Calculated properties

With r2SCAN+rVV10, we obtain for a slab of hexagonal wurtzite Ga0.67Sc0.33N(0001) in contact on both sides with the B-terminated surface of short-circuited ZrB2(0001) electrodes (8 cation planes thick, ordered alloy with zigzag chains of the rarer cation, AlB2-type ZrB2 strained to fit the film, abrupt single-domain model, at the interface that the polarization points away from) (remark: not checked against measurements) an areal density of contacts from the film's N to the electrode's B of 10.6 per nm², a shortest length of contacts from the film's N to the electrode's B of 1.55 Å, a mean length of contacts from the film's N to the electrode's B of 1.56 Å, an areal density of contacts from the film's Sc to the electrode's B of 21.1 per nm², a shortest length of contacts from the film's Sc to the electrode's B of 2.67 Å and a mean length of contacts from the film's Sc to the electrode's B of 2.82 Å.